Calculated properties

polar orthorhombic (Pca21) Hf0.5Zr0.5O2 with Ce on 12.5% of the cation sites, stress-free, one quasi-random Hf14Zr14Ce4O64 cell, single domain, axis 1 the long one and 3 along the polarization as counted from fluorite by LDA (remark: not checked against measurements) -> piezoelectric modulus e33 -1.71 C m⁻², piezoelectric modulus e31 -0.97 C m⁻², piezoelectric modulus e32 -1.37 C m⁻², piezoelectric modulus e15 -0.06 C m⁻², piezoelectric modulus e24 0.75 C m⁻²
w-Al0.75Sc0.25N:In with In at 8.33% of cation sites, fully relaxed, single Al32Sc12In4N48 SQS, single domain by LDA (remark: not checked against measurements) -> piezoelectric modulus e33 2.25 C m⁻², piezoelectric modulus e31 -0.74 C m⁻², piezoelectric modulus e15 -0.33 C m⁻², effective piezoelectric stress coefficient e31,f of a clamped film -1.98 C m⁻²